Crystal  Space group  Case  Theory  Result
trigonal YLuN2  P-3m1  +2.4% biaxial strain in the (0001) plane, other dimensions held  HSE06  theoretical smallest direct gap 1.681 eV; energy relative to the unstrained cell 22.14 meV/atom; mean in-plane stress, positive in tension 9.791 GPa
triclinic C4H5N3O5  P-1  -2.4% biaxial strain in the (001) plane  rVV10  theoretical smallest direct gap 2.453 eV
tetragonal HfSi5N8  I-4  -  evGW0@r2SCAN  theoretical smallest direct gap 5.109 eV
CH4N2O  P21/c  -  rVV10  theoretical smallest direct gap 4.431 eV
orthorhombic LiCaCl3  Cmc21  -  r2SCAN+rVV10  theoretical smallest direct gap 6.110 eV
chloranil (C6Cl4O2)  -  +3% biaxial strain in the (001) plane  HSE06+D3  theoretical smallest direct gap 2.657 eV; energy relative to the unstrained cell 0.532 meV/atom; mean in-plane stress, positive in tension 0.285 GPa
monoclinic C16H10ZnN4S4  C2  +1% biaxial strain in the (010) plane  HSE06+D3(BJ)  theoretical smallest direct gap 3.694 eV; hole mass (harmonic mean over directions) 3.851 m_e
C7H4BrNO  P21  at 2 GPa  r2SCAN0  theoretical smallest direct gap 4.350 eV